First-principles data

Crystal; Functional; Remark; Result
amorphous La77Lu23 oxide; r2SCAN+rVV10; "a learned potential made the glass; this method failed its lab check; its conductivities tend to be low"; κAF at 600 K 0.775 W/mK
a-In0.7Sn0.18W0.12O1.77; r2SCAN+rVV10; "a learned potential made the glass; this method failed its lab check; its conductivities tend to be low"; κAF at 600 K 0.863 W/mK
a-AlBaHfLaOxNy (Al:Ba:Hf:La = 50:24:18:8, O:N = 78:22); r2SCAN+rVV10; "a learned potential made the glass; this method failed its lab check; its conductivities tend to be low"; "κAF at 100 K 0.312 W/mK; κAF at 150 K 0.424 W/mK; κAF at 200 K 0.508 W/mK; κAF at 250 K 0.569 W/mK; κAF at 400 K 0.672 W/mK; κAF at 500 K 0.705 W/mK"
amorphous La2O3-doped SiO2 (9.3 mol% La2O3); r2SCAN+rVV10; "a learned potential made the glass; this method failed its lab check; its conductivities tend to be low"; "κAF at 100 K 0.388 W/mK; κAF at 150 K 0.530 W/mK; κAF at 200 K 0.630 W/mK; κAF at 250 K 0.704 W/mK; κAF at 400 K 0.837 W/mK; κAF at 500 K 0.886 W/mK"
amorphous Zn64In18Sn18 oxide; r2SCAN+rVV10; "a learned potential made the glass; this method failed its lab check; its conductivities tend to be low"; κAF at 600 K 0.887 W/mK
a-Ge26Se69Te5; r2SCAN+rVV10; "a learned potential made the glass; this method failed its lab check; its conductivities tend to be low"; κAF at 600 K 0.137 W/mK
a-Si0.56Al0.38Ca0.06O1.75; r2SCAN+rVV10; "a learned potential made the glass; this method failed its lab check; its conductivities tend to be low"; "κAF at 100 K 0.434 W/mK; κAF at 150 K 0.619 W/mK; κAF at 200 K 0.749 W/mK; κAF at 250 K 0.844 W/mK; κAF at 400 K 1.01 W/mK; κAF at 500 K 1.07 W/mK"
a-Ta0.73La0.27O2.23; r2SCAN+rVV10; "a learned potential made the glass; this method failed its lab check; its conductivities tend to be low"; "κAF at 100 K 0.343 W/mK; κAF at 150 K 0.452 W/mK; κAF at 200 K 0.532 W/mK; κAF at 250 K 0.591 W/mK; κAF at 400 K 0.691 W/mK; κAF at 500 K 0.724 W/mK"
a-Si–C–H (64 at.% Si, 11 at.% C and 25 at.% H, ρ = 2.160 g/cm³); r2SCAN+rVV10; "a learned potential made the glass; the alloy has partly unmixed; this method failed its lab check; its conductivities tend to be low"; "κAF at 100 K 0.370 W/mK; κAF at 150 K 0.486 W/mK; κAF at 200 K 0.553 W/mK; κAF at 250 K 0.594 W/mK; κAF at 400 K 0.649 W/mK; κAF at 500 K 0.664 W/mK"
a-B0.69Ca0.31O1.345; r2SCAN+rVV10; "a learned potential made the glass; this method failed its lab check; its conductivities tend to be low"; "κAF at 100 K 0.411 W/mK; κAF at 150 K 0.538 W/mK; κAF at 200 K 0.622 W/mK; κAF at 250 K 0.683 W/mK; κAF at 400 K 0.802 W/mK; κAF at 500 K 0.852 W/mK"
amorphous Zn54Ge30Sn16 oxide; r2SCAN+rVV10; "a learned potential made the glass; this method failed its lab check; its conductivities tend to be low"; κAF at 600 K 0.819 W/mK
a-Zr0.54Hf0.38Ba0.08O1.92; r2SCAN+rVV10; "a learned potential made the glass; this method failed its lab check; its conductivities tend to be low"; "κAF at 100 K 0.412 W/mK; κAF at 150 K 0.576 W/mK; κAF at 200 K 0.697 W/mK; κAF at 250 K 0.783 W/mK; κAF at 400 K 0.918 W/mK; κAF at 500 K 0.960 W/mK"
a-Te0.6Sb0.4; r2SCAN+rVV10; "a learned potential made the glass; this method failed its lab check; its conductivities tend to be low"; κAF at 600 K 0.165 W/mK
a-Si0.5Al0.36Ti0.14O1.82; r2SCAN+rVV10; "a learned potential made the glass; this method failed its lab check; its conductivities tend to be low"; "κAF at 100 K 0.470 W/mK; κAF at 150 K 0.673 W/mK; κAF at 200 K 0.818 W/mK; κAF at 250 K 0.923 W/mK; κAF at 400 K 1.11 W/mK; κAF at 500 K 1.17 W/mK"
a-Sn0.29In0.28Al0.25Ga0.18O1.645; r2SCAN+rVV10; "a learned potential made the glass; this method failed its lab check; its conductivities tend to be low"; "κAF at 100 K 0.413 W/mK; κAF at 150 K 0.559 W/mK; κAF at 200 K 0.663 W/mK; κAF at 250 K 0.737 W/mK; κAF at 400 K 0.857 W/mK; κAF at 500 K 0.894 W/mK"
amorphous C38H24B20N18 at 3.118 g/cm³; r2SCAN+rVV10; "a learned potential made the glass; the glass is under strong stress; this method failed its lab check; its conductivities tend to be low"; "κAF at 100 K 0.449 W/mK; κAF at 150 K 0.870 W/mK; κAF at 200 K 1.29 W/mK; κAF at 250 K 1.67 W/mK; κAF at 400 K 2.51 W/mK; κAF at 500 K 2.85 W/mK"